Calculated properties

formula & symmetry & method & remark & ΔH$_{f}$ [eV/atom] & measured \\
\hline
PdNiSi4 & R-3m & r2SCAN & - & -0.22 & - \\
orthorhombic MgHg$_{4}$SeTe$_{4}$ & Imm2 & r2SCAN+SOC & - & -0.43 & - \\
tetragonal Li$_{2}$MgZnAs$_{2}$ & P$\bar{4}$m2 & PET-OMAD-S (machine-learned potential) & - & -0.55 & - \\
monoclinic KNa$_{2}$TlBr$_{4}$ & P2/m & r2SCAN & - & -1.72 & - \\
monoclinic Pt$_{3}$Ni$_{2}$ & C2/m & PBEsol & - & -0.05 & - \\
monoclinic ordered TaGe$_{0.5}$Si$_{1.5}$ & Cm & HSE06 & doubtful: it includes the strain energy of another functional's geometry & -0.38 & - \\
LuAu5 & F-43m & PBEsol & - & -0.40 & - \\
triclinic Ag$_{2}$TlBiI$_{4}$Br$_{2}$ & P1 & r2SCAN & - & -0.67 & - \\
ZrPt2SSe5 & P3m1 & HSE06+D3(BJ) & - & -0.83 & - \\
hexagonal CsRbSc$_{2}$O$_{4}$ & P$\bar{6}$m2 & r2SCAN & - & -2.87 & - \\
NaBaBiWO6 & F-43m & PBEsol & - & -2.12 & - \\
tetragonal SrGa$_{2}$B$_{2}$N & I4/mmm & SevenNet-0 (machine-learned potential) & - & -0.38 & - \\
rhombohedral CaAg$_{2}$Ge & R$\bar{3}$m & LDA & - & -0.23 & - \\
Sn3SiGe & R3m & PBEsol & - & 0.09 & - \\
tetragonal CaRuAl$_{2}$ & P4/mmm & SCAN & - & -0.56 & - \\
rhombohedral IrRh & R$\bar{3}$m & MACE-MPA-0 (machine-learned potential) & - & -0.01 & - \\
orthorhombic La$_{2}$Cu & Pnnm & MACE-MPA-0 (machine-learned potential) & - & 0.06 & - \\
monoclinic CsRbThSrS$_{4}$ & P2/m & MACE-MPA-0 (machine-learned potential) & - & -1.81 & - \\
tetragonal SiO$_{2}$ & I4/m & HSE06 & - & -2.71 & SiO2 (alpha, P3121): formation enthalpy -910.94 kJ/mol (298 K) \\
rhombohedral Ca$_{2}$Pd$_{3}$Ga & R$\bar{3}$m & r2SCAN & - & -0.81 & - \\
orthorhombic V$_{3}$Ru & Immm & r2SCAN & - & -0.34 & - \\
tetragonal AgZnAsSe$_{4}$ & I$\bar{4}$ & SevenNet-l3i5 (machine-learned potential) & - & -0.23 & - \\
defect chalcopyrite CdAl2Te4 & I-4 & HSE06 & doubtful: it includes the strain energy of another functional's geometry & -0.61 & - \\
tetragonal Sr$_{5}$CaGe$_{2}$O$_{2}$ & I4/mmm & HSE06 & - & -1.47 & - \\
rhombohedral Cd$_{2}$HgBe$_{2}$Se$_{5}$ & R3m & PBEsol & - & -0.47 & - \\
monoclinic ordered GaAs$_{0.2}$Sb$_{0.8}$ & Cm & LDA & - & -0.17 & - \\
trigonal BaMgAg$_{2}$V$_{2}$O$_{8}$ & P$\bar{3}$ & r2SCAN & - & -2.35 & - \\
tetragonal BaRu$_{2}$GeAs & I4mm & r2SCAN & - & -0.66 & - \\
trigonal InGa$_{5}$P$_{3}$Sb$_{3}$ & P3m1 & PBEsol & - & -0.14 & - \\
monoclinic LuH$_{2}$O$_{2}$Cl & P2$_{1}$/m & LDA & - & -2.39 & - \\
tetragonal Sc$_{3}$HgGa$_{2}$ & P4/mmm & HSE06 & - & -0.60 & - \\
tetragonal Be$_{2}$SnSiP$_{4}$ & I$\bar{4}$ & MACE-MPA-0 (machine-learned potential) & - & -0.31 & - \\